DFT results

Q: What does SevenNet-l3i5 (machine-learned potential) give for Ba2ScSnO6 (space group Fm-3m)?
A: The polycrystalline longitudinal sound velocity is 6.068 km s⁻¹, the transverse sound velocity v_t of the polycrystalline aggregate is 3.343 km s⁻¹ and the θ_D from elastic constants is 450.9 K.